| Compound | Space group | Method | Incompressibility [GPa] |
|---|---|---|---|
| tetragonal V5Mo4Rh | P4/mmm | GGA-PBEsol | 244 |